{"formula": "Al2SbP", "sg": "I-42d", "xc": "r²SCAN+rVV10 and r²SCAN", "largest shear thickness coupling k2 [%]": 0.0, "largest clamped film e31f [C/m²]": 0.05, "largest harvesting figure [GPa]": 0}
{"formula": "α-CdSO4", "xc": "r2SCAN meta-GGA", "largest shear thickness coupling k2 [%]": 28.8, "largest clamped film e31f [C/m²]": 1.74, "largest harvesting figure [GPa]": 35.4}
{"formula": "ordered Ga0.75Al0.25P", "sg": "P-43m", "xc": "r2SCAN meta-GGA", "largest shear thickness coupling k2 [%]": 0.2, "largest clamped film e31f [C/m²]": 0.10, "largest harvesting figure [GPa]": 0.1}
{"formula": "calcium bismuth tin oxide CaBi2SnO6", "sg": "R3", "xc": "r2SCAN meta-GGA", "largest shear thickness coupling k2 [%]": 63.8, "largest clamped film e31f [C/m²]": 6.72, "largest harvesting figure [GPa]": 72.6}
{"formula": "barium strontium zirconium oxide BaSr3Zr4O12", "sg": "Pm", "xc": "r2SCAN meta-GGA", "largest shear thickness coupling k2 [%]": 0.3, "largest clamped film e31f [C/m²]": 0.43, "largest harvesting figure [GPa]": 0.48}
{"formula": "potassium sulfide K2S5", "sg": "P212121", "xc": "r²SCAN+rVV10 and r²SCAN", "largest shear thickness coupling k2 [%]": 0.3, "largest clamped film e31f [C/m²]": 0.07, "largest harvesting figure [GPa]": 0.09}
{"formula": "BaZnB2O5", "sg": "C2", "xc": "r2SCAN meta-GGA", "largest shear thickness coupling k2 [%]": 3.3, "largest clamped film e31f [C/m²]": 0.39, "largest harvesting figure [GPa]": 2.3}
{"formula": "lanthanum gadolinium oxide La3Gd5O12", "sg": "I212121", "xc": "r²SCAN and HSE06", "largest shear thickness coupling k2 [%]": 0.0, "largest clamped film e31f [C/m²]": 0.02, "largest harvesting figure [GPa]": 0}
{"formula": "ordered InAs0.75P0.25", "sg": "Pmm2", "xc": "r²SCAN+rVV10 and r²SCAN", "largest shear thickness coupling k2 [%]": 0.1, "largest clamped film e31f [C/m²]": 0.06, "largest harvesting figure [GPa]": 0}
{"formula": "BaSb2B2O7", "sg": "R32", "xc": "r2SCAN meta-GGA", "largest shear thickness coupling k2 [%]": 0.7, "largest clamped film e31f [C/m²]": 0.31, "largest harvesting figure [GPa]": 0.78}
{"formula": "barium calcium magnesium antimonide BaCaMgSb2", "sg": "Cmc21", "xc": "r²SCAN+rVV10 and r²SCAN", "largest shear thickness coupling k2 [%]": 2.3, "largest clamped film e31f [C/m²]": 0.46, "largest harvesting figure [GPa]": 1.4}
{"formula": "sodium lead oxide Na6PbO5", "sg": "I4mm", "xc": "r2SCAN meta-GGA", "largest shear thickness coupling k2 [%]": 1.1, "largest clamped film e31f [C/m²]": 0.15, "largest harvesting figure [GPa]": 0.3}
{"formula": "Sn3GeSe4", "sg": "Pm", "xc": "r²SCAN+rVV10 and r²SCAN", "largest shear thickness coupling k2 [%]": 1.4, "largest clamped film e31f [C/m²]": 0.25, "largest harvesting figure [GPa]": 0.29}
{"formula": "calcium zinc nickel fluoride CaZnNiF6", "sg": "P42nm", "xc": "r²SCAN+U and HSE06", "largest shear thickness coupling k2 [%]": 0.0, "largest clamped film e31f [C/m²]": 0.02, "largest harvesting figure [GPa]": 0.01}
{"formula": "BaHfGe2O7", "sg": "C2", "xc": "r2SCAN meta-GGA", "largest shear thickness coupling k2 [%]": 5.2, "largest clamped film e31f [C/m²]": 0.85, "largest harvesting figure [GPa]": 4.8}
{"formula": "TlSmP2Se6", "sg": "P21", "xc": "r²SCAN+rVV10 and r²SCAN", "largest shear thickness coupling k2 [%]": 0.5, "largest clamped film e31f [C/m²]": 0.11, "largest harvesting figure [GPa]": 0.11}
{"formula": "magnesium telluride MgTe", "sg": "F-43m", "xc": "r²SCAN+rVV10 and r²SCAN", "largest shear thickness coupling k2 [%]": 1.8, "largest clamped film e31f [C/m²]": 0.15, "largest harvesting figure [GPa]": 0.4}
{"formula": "LaGa3(BO3)4", "sg": "R32", "xc": "r2SCAN meta-GGA", "largest shear thickness coupling k2 [%]": 14.6, "largest clamped film e31f [C/m²]": 1.79, "largest harvesting figure [GPa]": 30.4}
{"formula": "half-Heusler HoPtSb", "xc": "r2SCAN meta-GGA", "largest shear thickness coupling k2 [%]": 1.2, "largest clamped film e31f [C/m²]": 0.39, "largest harvesting figure [GPa]": 0.86}
{"formula": "alpha-CrO(OH)", "sg": "R3m", "xc": "r²SCAN+U+rVV10 and HSE06", "largest shear thickness coupling k2 [%]": 15.3, "largest clamped film e31f [C/m²]": 0.33, "largest harvesting figure [GPa]": 1.2}
{"formula": "aluminum sulfide Al2S3", "sg": "Cmc21", "xc": "r²SCAN+rVV10 and r²SCAN", "largest shear thickness coupling k2 [%]": 1.9, "largest clamped film e31f [C/m²]": 0.36, "largest harvesting figure [GPa]": 1.4}
{"formula": "titanium niobium oxide TiNbO4", "sg": "I41md", "xc": "PBEsol+U", "largest shear thickness coupling k2 [%]": 1.5, "largest clamped film e31f [C/m²]": 1.44, "largest harvesting figure [GPa]": 2.2}
{"formula": "austinite CaZn(AsO4)(OH)", "xc": "r2SCAN meta-GGA", "largest shear thickness coupling k2 [%]": 0.3, "largest clamped film e31f [C/m²]": 0.14, "largest harvesting figure [GPa]": 0.23}
{"formula": "Ba5(BO3)3(CN)", "sg": "C2221", "xc": "r2SCAN meta-GGA", "largest shear thickness coupling k2 [%]": 1.6, "largest clamped film e31f [C/m²]": 0.32, "largest harvesting figure [GPa]": 1.0}
{"formula": "Ag2CdSnSe2S2", "sg": "C2", "xc": "r²SCAN+rVV10 and r²SCAN", "largest shear thickness coupling k2 [%]": 5.0, "largest clamped film e31f [C/m²]": 0.39, "largest harvesting figure [GPa]": 1.5}
{"formula": "cadmium beryllium selenide Cd4BeSe5", "sg": "I-4", "xc": "r²SCAN+rVV10 and r²SCAN", "largest shear thickness coupling k2 [%]": 1.7, "largest clamped film e31f [C/m²]": 0.22, "largest harvesting figure [GPa]": 0.6}
{"formula": "ordered ZnTe0.75Se0.25", "sg": "P-43m", "xc": "r²SCAN+rVV10 and r²SCAN", "largest shear thickness coupling k2 [%]": 0.1, "largest clamped film e31f [C/m²]": 0.05, "largest harvesting figure [GPa]": 0}
{"formula": "BaGaON", "sg": "Pca21", "xc": "r2SCAN meta-GGA", "largest shear thickness coupling k2 [%]": 1.4, "largest clamped film e31f [C/m²]": 0.65, "largest harvesting figure [GPa]": 1.4}
{"formula": "hafnium titanium nickel antimonide HfTi2Ni4Sb4", "sg": "I-42m", "xc": "r2SCAN meta-GGA", "largest shear thickness coupling k2 [%]": 0.5, "largest clamped film e31f [C/m²]": 0.29, "largest harvesting figure [GPa]": 0.39}
{"formula": "Ga2SiSe", "sg": "I-42d", "xc": "r2SCAN meta-GGA", "largest shear thickness coupling k2 [%]": 2.7, "largest clamped film e31f [C/m²]": 0.40, "largest harvesting figure [GPa]": 1.3}
{"formula": "CdZnSe2", "sg": "I-42d", "xc": "r²SCAN+rVV10 and r²SCAN", "largest shear thickness coupling k2 [%]": 1.0, "largest clamped film e31f [C/m²]": 0.17, "largest harvesting figure [GPa]": 0.3}
{"formula": "zinc manganese selenide Zn2MnSe3", "sg": "Cc", "xc": "r²SCAN and PBEsol+U", "largest shear thickness coupling k2 [%]": 0.1, "largest clamped film e31f [C/m²]": 0.05, "largest harvesting figure [GPa]": 0.03}